- orthorhombic lithium copper vanadate: DFT-r2SCAN mass per unit volume 4.34 g/cm3, energy above the lowest-energy combination of other phases 5 meV/atom, cohesive energy of the solid 5.10 eV per atom